Computed values

We ran DD-PBE0 on HSE06 geometries on the Re_Si defect in c-elemental silicon (charge 0, spin 1/2, about D2d symmetry, nucleus: Si with 4 Si at 2.35 to 2.37 Å, 3.86 Å from the atom with the most spin, mean of 4 alike) (remark: a mean over unlike nuclei or directions; the isotropic part lacks core polarization) and found that its isotropic ²⁹Si hyperfine coupling a is -7.48 MHz and its axial ²⁹Si hyperfine coupling b (A∥ = a + 2b) is -1.23 MHz.